Formula, System, Functional, Remark, Initial-state Ga 1s binding-energy shift (relative to its element's mean in the defect-free film) [eV], Initial-state Ga 1s binding-energy shift (relative to the same atom without the defect) [eV]
amorphous InGaZnO4 (cooled at 3 K/ps), "Ga atom (bonded to 4 O; 2.62 Å from the defect) at an O vacancy holding one H (charge -1; as H on metal; the missing O was bonded to 2 In and 1 Ga; nearest metals Ga at 1.7 Å, In at 1.8 Å, In at 2.2 Å, Ga at 3.3 Å and Zn at 3.5 Å)", r²SCAN, "not checked against measurements; a learned potential made the glass; it may ionize in a larger cell; metals trap two of the electrons, and in HSE06 such forms are almost never as stable as charge +1; without the cell's charged background, about 0.2 eV higher per unit of positive charge; with the core hole its sign may differ", -0.01, -0.07